At the r2SCAN shifted to the HSE06 gap level, ullmannite-type IrBiSe shows a linear absorption coefficient (direct transitions, 589 nm) of 34 per μm and a theoretical maximum power conversion efficiency of a 0.5 μm thick solar cell from direct absorption of 20.3 %.

According to r2SCAN+U shifted to the HSE06 gap, FeBiBa<sub>2</sub>O<sub>6</sub> [No. 225] has a linear absorption coefficient (direct transitions, 589 nm) of 0.50 per μm and a theoretical maximum power conversion efficiency of a 0.5 μm thick solar cell from direct absorption of 12.3 %.